Computed values

formula & case & functional & remark & result \\
\hline
SiOCH model surface of methylated a-SiO$_{2}$ (2.8 Si-CH$_{3}$/nm², 1.4 OH/nm²) & bis(dimethylamino)dimethylsilane adsorbed, in-plane cell area 1.45 nm², pressure of the gas 10 Pa & transition-state theory on optB88-vdW//r2SCAN+rVV10 & not checked against measurements; one patch of a glass that a learned potential made; the slab may have a lower form & log10 of the equilibrium fractional coverage of the molecular (non-dissociated) precursor state at 250 °C, ignoring its reactions -4.3 \\
a-InGaZnO$_{4}$ & O atom (neighbours Ga at 1.84 Å (which has 3 O), Ga at 1.86 Å (4 O), In at 2.18 Å (6 O); 2.9 Å from the defect) at an O vacancy (charge +1; the missing O was bonded to 1 In, 1 Ga and 2 Zn; nearest metals Ga at 1.9 Å, Zn at 2.3 Å, In at 2.4 Å, Zn at 2.4 Å and In at 3.6 Å) & HSE06 on r2SCAN geometries & a learned potential made the glass; it may ionize in a larger cell; this form is never the stable one in HSE06 & atomic s spin population ρ$_{s}$ in the PAW sphere 0.006 electrons; atomic p spin population (PAW sphere) 0.051 electrons \\